DFT results

a free-standing (010) film of 6 cation layers cut from brookite (Pbca) TiO2, indexed on a 9.2 × 5.4 × 5.1 Å cell, with 2 HF taken up on each face per 47 Å² cell
functional: r2SCAN+rVV10
remark: not checked against measurements; sensitive to the arrangement of H
mean metal–ligand bond distance ⟨d⟩ in metal layer 1 numbered from the termination with the higher vacuum level: 1.891 Å
mean metal–ligand bond distance ⟨d⟩ in metal layer 2 numbered from the termination with the higher vacuum level: 1.937 Å
mean metal–ligand bond distance ⟨d⟩ in metal layer 3 numbered from the termination with the higher vacuum level: 1.942 Å
mean metal–ligand bond distance ⟨d⟩ in metal layer 4 numbered from the termination with the higher vacuum level: 1.942 Å
mean metal–ligand bond distance ⟨d⟩ in metal layer 5 numbered from the termination with the higher vacuum level: 1.936 Å
mean metal–ligand bond distance ⟨d⟩ in metal layer 6 numbered from the termination with the higher vacuum level: 1.888 Å